Calculated properties

Formula, Symmetry, System, Method, Remark, Result, measured
γ-InSe, R3m, +1.6% uniaxial strain along [11-20], PBE+D3(BJ), -, theoretical band gap 0.20 eV, "unstrained InSe (γ, R3m): band gap = 1.26 eV (single crystal, 300 K, direct)"
YGaN2, P-4m2, -1.5% uniaxial strain along [001], PBE, -, theoretical minimum direct band gap 1.661 eV, -
In, R-3m, -, PBEsol, doubtful, D(E) averaged from about 0.4 eV below to about 0.4 eV above EF 0.464 states/eV per atom, -
cubic BaSrNiWO6, F-43m, -0.8% axial strain in the [001] direction, PBEsol, -, magnetic moment per atom 0.20 Bohr magnetons per atom, -
tetragonal CaCoO2, P4/mmm, +0.8% axial strain in the [100] direction, BLYP+U, -, theoretical band gap 0.00 eV, -
TiTaMo4, P2/m, +0.75% biaxial strain in the (001) plane, r2SCAN, -, longest Ti–neighbour distance in the first coordination sphere 3.162 Å; strain component in the direction normal to (001) -0.740 %, -
TiSi2O6, C2, "+2% biaxial strain in the (100) plane, other dimensions held", PBEsol, -, minimum optical phonon frequency ω_min at the Γ point (imaginary modes negative) 65.93 1/cm; average ε∞ 2.824; mean long-wavelength refractive index 1.681, -
trigonal AuCuAl2, P-3m1, -, PBE, without LO-TO splitting, maximum zone-center phonon frequency (no LO-TO splitting) 258 1/cm, -
monoclinic copper(II) diselenite, C2/c, "+1.5% (010) biaxial strain, out-of-plane dimension fixed", LDA+U, not the ground state, magnetic moment per atom 0.00 Bohr magnetons per atom, -
tetragonal GdTiO2S, P4/mmm, -, PBE, -, D_calc 6.007 g/cm3; average nearest-neighbor distance 2.215 Å; a-axis length 3.922 Å; c 4.837 Å; average distance from the Gd site to its 12 nearest neighbors 3.000 Å, -
orthorhombic zinc indate, Pnma, -, SevenNet-0 (machine-learned potential), -, V/N 13.5 Å3/atom, -
orthorhombic ordered In0.4Ga0.4Al0.2N, Imm2, "biaxial ε∥ = +1%, (001) plane", PBEsol, -, V/N 12.8 Å3/atom, -
tetragonal Si2CGe, P-4m2, "biaxial ε∥ = +1%, (001) plane", PBE+D3(BJ), -, minimum optical phonon frequency ω_min at the Γ point (imaginary modes negative) 145.1 1/cm, -
tetragonal Hf3Nb2O10, I4/mmm, "biaxial ε∥ = +1.2%, (001) plane", r2SCAN+rVV10, "doubtful: the average over energy may be far from the value at the Fermi level itself, and can even change the other way", D(E) averaged from about 0.4 eV below to about 0.4 eV above EF 0.535 states/eV per atom, -
cubic Si4GeC3, P-43m, -, PBEsol, doubtful: it includes the strain energy of another functional's geometry, formation energy 0.21 eV per atom, -
monoclinic Mg4ZnCdO6, Pm, "biaxial ε∥ = -1%, (001) plane", PBE0, -, theoretical band gap 4.94 eV, -